LAK on r²SCAN geometries gives an O atom (bonded to 3 In and 1 Zn; 2.69 Å from the defect) at an O vacancy (charge 0; the missing O was bonded to 3 In and 1 Ga; nearest metals In at 1.7 Å, Ga at 1.8 Å, In at 2.4 Å, In at 2.6 Å and Zn at 3.3 Å) in amorphous InGaZnO4 of low density (5.53 g/cm³) (remark: such values missed their lab check; a learned potential made the glass; the sign means little, as η is near 1) a quadrupole coupling C_Q of ¹⁷O of -2.33 MHz.